First-principles data

We ran PET-MAD-S 1.6 (machine-learned potential) on La5ScRh2Zn4 (I4mm, No. 107) and found that its cell volume per atom is 23.7 Å3/atom.